HSE06@PBE run on monoclinic ordered Sn0.5Si0.25Ge0.25O2 (space group Pm) finished: theoretical electronic band gap = 2.94 eV
PBE+D3(BJ) run on monoclinic ordered BiBr0.5I2.5 (space group Cm) finished: theoretical minimum direct band gap = 2.228 eV
HSE06@PBE run on In3P2As (space group P3m1), (11-20) surface, 6.3 Å film finished: EA = 4.39 eV
HSE06@PBE run on orthorhombic ordered Hf0.5Zr0.5O2(010) (space group Pmmn), t_film = 5.4 Å finished: valence band maximum below the vacuum level = 5.83 eV
r2SCAN run on tetragonal Ag2HgSiTe4 (space group I-42m) finished: E_f = -0.14 eV per atom
PBE+D3(BJ) run on tetragonal Ge2CO2 (space group I-4m2), two-dimensional crystal, N = 4 layers (remark: doubtful) finished: harmonic mean of the directional hole effective masses = 0.525 m₀
PBE+D3(BJ) run on hexagonal MoSeTe (space group P63mc), two-dimensional crystal, N = 4 layers finished: cleaving energy = 0.70 J/m^2
PBE run on zincblende SnC, neutral carbon-site vacancy (V_C), 32 atoms/cell finished: mean outward relaxation of the nearest neighbours around the defect = -0.065 angstrom, largest displacement of a host atom = 0.065 angstrom
PBE run on HfTi2N3 (space group I4/mmm), (110) surface, 8.7 Å film finished: electronic DOS in a window of about ±0.2 eV centered on the Fermi energy = 0.482 states/eV per atom
PBEsol run on Os (space group P63/mmc), (10-10) surface, 9.4 Å film finished: mean nearest-neighbour (NN) spacing = 2.632 angstrom, film thickness t from the outermost nuclear positions = 7.632 angstrom, minimum distance between any two atoms = 2.613 angstrom
HSE06@PBE run on monoclinic ordered MgCl0.5Br1.5 (space group P2/m) finished: theoretical electronic band gap = 5.79 eV
r²SCAN+D3(BJ)-ATM run on orthorhombic SrSnS3 (space group Pnma), neutral tin-site vacancy (V_Sn), 40-atom cell, μi = μi(pure element) (remark: doubtful: it includes the strain energy of another functional's geometry) finished: energy of formation = 3.96 eV
PBEsol run on triclinic In2Al2BAs5 (space group P1) finished: theoretical max. energy gap near EF = 0.342 eV, theoretical occupied-unoccupied gap = 0.342 eV
PBEsol run on tetragonal Pb4CdTe5(110) (space group I4/m), t_film = 7.1 Å finished: valence band maximum below the vacuum level = 4.35 eV
PBE run on tetragonal RhO2 (space group P42/mnm), neutral oxygen-site vacancy (V_O), 24-atom supercell, O-rich conditions finished: energy of formation = 2.69 eV
GFN1-xTB (tight binding) run on orthorhombic TaW2ZrS8 (space group Pmm2) (remark: doubtful: it relaxed to a cell whose proportions differ from the given one's by over 8%) finished: average volume per atom = 17.8 A^3/atom
r2SCAN run on tetragonal ordered PdSi0.25Ge0.75 (space group I4mm) finished: E_f = -0.37 eV per atom
SevenNet-0 (machine-learned potential) run on rhombohedral TlYS2(11-20) (space group R-3m), t_film = 7.9 Å finished: surface energy per unit area = 0.59 J/m^2
PET-MAD-S 1.6 (machine-learned potential) run on monoclinic ordered Sn0.5Si1.5GeC (space group Cm) finished: bulk modulus B = 105 GPa
PBE run on orthorhombic Na4AgCl5(100) (space group Immm), t_film = 6.0 Å finished: surface energy per unit area = 0.32 J/m^2
MACE-MPA-0 (machine-learned potential) run on orthorhombic ordered Si0.5Ge0.4Sn0.1 (space group Imm2), neutral silicon-site vacancy (V_Si) (site 4 of 5), 50-atom cell, μi = μi(pure element) finished: energy of formation = 0.78 eV
PET-OMat-S (machine-learned potential) run on NbVO5 (space group Cm), (010) surface, 9.2 Å film finished: surface energy per unit area = 0.58 J/m^2
PBE run on hexagonal WSiC2 (space group P63mc) finished: length of lattice vector a = 3.106 angstrom, lattice constant c = 11.29 angstrom, crystal density = 8.310 g/cm3, mean nearest-neighbour (NN) spacing = 1.943 angstrom, minimum distance between any two atoms = 1.881 angstrom
PBEsol run on monoclinic Na2CdSnSe4(010) (space group C2/m), t_film = 8.0 Å finished: surface energy per unit area = 0.26 J/m^2